First-principles data

Q: What does r2SCAN+rVV10 give for HF/β-Si3N4(0001) (reconstructed, initially bare, HF coverage 0.7 nm⁻²) (A = 1.50 nm² per surface cell) (remark: from a provisional projection)?
A: The average Si-N back-bond ICOHP before surface modification (bonds that stay intact, surface Si that receives 1 added F) is -9.23 eV and the bond-averaged ICOHP for intact back bonds from surface Si with 1 added F to neighboring N, after modification is -7.93 eV.

Task: estimate the r2SCAN+rVV10 result for the initially bare (100) surface of ZrN after replacing 7.2 N per nm² with 3 F each (A = 0.84 nm² per surface cell) (remark: a rebuilt layer, which a real surface needn't reach; from a provisional projection).
Answer: average ICOHP of the intact Zr–N back bonds before surface modification (lifted surface Zr bonded to 5 added F) -3.57 eV and ICOHP_avg of retained Zr–N back bonds following the modification step (lifted surface Zr coordinated by 5 introduced F) -4.49 eV